[PBEsol] HfS2 (space group No. 137): cell volume per atom = 19.8 Å3/atom
[PET-OMat-S (machine-learned potential)] TaVNi6 (space group No. 25): cell volume per atom = 11.7 Å3/atom